DFT results

Within HSE06-D3(BJ) on r2SCAN+rVV10 geometries, a bilayer of GaSe-type Ga2SSe (S-Ga-Ga-Se from the bottom) on H-MoTe2 midway between AbA BaaB and AbA CbbC stacking (stacking sequence read from the bottom up, capital letters denote anions, lattice-matched by strain) (remark: not checked against measurements; sensitive to the layer spacing, which this method didn't relax) is found to have an energy relative to AbA BaaB stacking of 28.92 meV per unit cell.